## SiO2 (nitrided) on SiC (4H polytype, polar planes), Si atom (bonded to 2 O at 1.64 to 1.66 Å, 1 C at 2.00 Å and 1 Si at 2.53 Å; 1.4 Å from the defect's centre; 1.3 Å into the amorphous SiO2 from the interface at the C face (000-1) of 4H-SiC) at an O vacancy (charge 0; 1.5 Å into the amorphous SiO2 from the interface at the C face (000-1) of 4H-SiC) in a stack
HSE06 ΔSCF results
remark: atoms' shifts narrowly missed their lab check; one small model of the interface; the frozen core made Si's shifts 12% too large in test molecules
Si 2p BE shift vs. the same atom without the defect: -0.67 eV

## SiO2 film on the Si(001) substrate, Si atom (bonded to 3 O at 1.60 to 1.62 Å and 1 Br at 2.20 Å; bonded to the added Br; 3.2 Å into the amorphous SiO2 from the interface) at a Si dangling bond (backed by three O) with added Br (charge 0; 2.9 Å into the amorphous SiO2 from the interface) in a stack
HSE06 ΔSCF results
remark: atoms' shifts narrowly missed their lab check; one small model of the interface; the frozen core made Si's shifts 12% too large in test molecules
Si 2p BE shift vs. the same atom without the defect: 0.76 eV

## zircon-type hafnium silicate, Si_{Hf}–Ti_{Hf} center, charge 0, atom: Si with 5 O at 1.72 to 1.91 Å and 1 Si at 2.55 Å, part of the defect
PBEsol ΔSCF on r²SCAN geometries results
remark: such values missed their lab check; the frozen core may make Si's shifts 10 to 20% too large
Si 2p BE shift vs. pristine crystal: 2.15 eV

## SiO2 on GaN(1-100), Si atom (bonded to 4 O at 1.58 to 1.67 Å; 2.8 Å from the defect's centre; 1.8 Å into the amorphous SiO2 from the interface) at an N vacancy with added 2 H (charge +3; 0.3 Å into the amorphous SiO2 from the interface) in a stack
HSE06 ΔSCF results
remark: atoms' shifts narrowly missed their lab check; one small model of the interface; atoms move off their sites; the passivant doesn't stay bonded at the defect; a lower structure may be missing; the frozen core made Si's shifts 12% too large in test molecules
Si 2p chemical shift from the average binding energy in the bulk-like region of the amorphous SiO2 in the absence of the defect: 1.13 eV